First-principles data

Task: estimate the r2SCAN with HSE06 band edges result for Li vacancy in β-Li3TaO4 (C2/c) (site 8f at 0.19 0.12 0.89).
Answer: unpaired-spin count for q = +1 0.00, unpaired-spin count for q = 0 1 and unpaired-spin count for q = -1 0.00

Task: estimate the r2SCAN with HSE06 band edges result for Co on Nb's site in baddeleyite-type NbON (P21/c) (remark: further charges may be stable).
Answer: unpaired-spin count for q = -1 1 and unpaired-spin count for q = -3 3

Task: estimate the r2SCAN with HSE06 band edges result for oxygen-site fluorine (F_O) in LiCuO (I4/mmm).
Answer: unpaired-spin count for q = +1 0.00, unpaired-spin count for q = 0 1 and unpaired-spin count for q = -1 0.00

Task: estimate the r2SCAN+rVV10 with HSE06 band edges result for Cs on Cd's site in Cs2CdSn3Se8 (P212121).
Answer: unpaired-spin count for q = +3 0.00, unpaired-spin count for q = +1 0.00, unpaired-spin count for q = 0 1 and unpaired-spin count for q = -1 0.00

Q: What does r2SCAN with HSE06 band edges give for Si on B's site in Sr2BN2F (Pnma)?
A: The unpaired-spin count for q = +1 is 0.00, the unpaired-spin count for q = 0 is 1 and the unpaired-spin count for q = -1 is 0.00.

Q: What does r2SCAN with HSE06 band edges give for a germanium-on-indium antisite (Ge_In) in In2Ge2O7 (Fd-3m) (remark: further charges may be stable)?
A: The unpaired-spin count for q = +1 is 0.00 and the unpaired-spin count for q = 0 is 1.

Task: estimate the r2SCAN+rVV10 with HSE06 band edges result for a tin vacancy (V_Sn) in Ag2CdSnSe2S2 (Fmm2).
Answer: unpaired-spin count for q = +2 0.00, unpaired-spin count for q = +1 1 and unpaired-spin count for q = 0 0.00

Task: estimate the r2SCAN+rVV10 with HSE06 band edges result for oxygen-site chlorine (Cl_O) in C16H12N2O8 (P-1) (site 2i at 0.31 0.17 0.72).
Answer: unpaired-spin count for q = +1 0.00, unpaired-spin count for q = 0 1 and unpaired-spin count for q = -1 0.00

Task: estimate the r2SCAN+rVV10 with HSE06 band edges result for an arsenic vacancy (V_As) in SrCaMgSbAs (Cmc2_1).
Answer: unpaired-spin count for q = +2 1, unpaired-spin count for q = +1 0.00 and unpaired-spin count for q = 0 1

Task: estimate the r2SCAN with HSE06 band edges result for interstitial oxygen (O_i) in MgSn(BO3)2 (R-3) (remark: further charges may be stable).
Answer: unpaired-spin count for q = +2 0.00, unpaired-spin count for q = +1 1, unpaired-spin count for q = 0 0.00 and unpaired-spin count for q = -2 0.00

Task: estimate the r2SCAN+rVV10 with HSE06 band edges result for selenium-site fluorine (F_Se) in Mg2TeSe (I-42d).
Answer: unpaired-spin count for q = +1 0.00, unpaired-spin count for q = 0 1 and unpaired-spin count for q = -1 0.00

Q: What does r2SCAN with HSE06 band edges give for Na vacancy in Na4MgTeO6 (C2) (site 2a at 0 0 0) (remark: further charges may be stable)?
A: The unpaired-spin count for q = 0 is 1 and the unpaired-spin count for q = -1 is 0.00.

Q: What does r2SCAN+rVV10 with HSE06 band edges give for a gallium vacancy (V_Ga) in AgCuInGaTe4 (I-4) (remark: further charges may be stable)?
A: The unpaired-spin count for q = 0 is 1, the unpaired-spin count for q = -2 is 1 and the unpaired-spin count for q = -3 is 0.00.

Task: estimate the r2SCAN with HSE06 band edges result for Zr on La's site in orthorhombic LaYO3 (Pnma).
Answer: unpaired-spin count for q = +1 0.00, unpaired-spin count for q = 0 1, unpaired-spin count for q = -1 0.00, unpaired-spin count for q = -2 1 and unpaired-spin count for q = -3 0.00

Task: estimate the r2SCAN+rVV10 with HSE06 band edges result for Li on Hg's site in BaHgSe2 (Pmc21) (site 2b at 0.5 0.14 0.51).
Answer: unpaired-spin count for q = +1 0.00, unpaired-spin count for q = 0 1 and unpaired-spin count for q = -1 0.00

Q: What does r2SCAN+rVV10 with HSE06 band edges give for Sc vacancy in BaSc2Te4 (Pnma) (site 4c at 0.06 0.25 0.39) (remark: further charges may be stable)?
A: The unpaired-spin count for q = +1 is 0.00, the unpaired-spin count for q = -1 is 0.00, the unpaired-spin count for q = -2 is 1 and the unpaired-spin count for q = -3 is 0.00.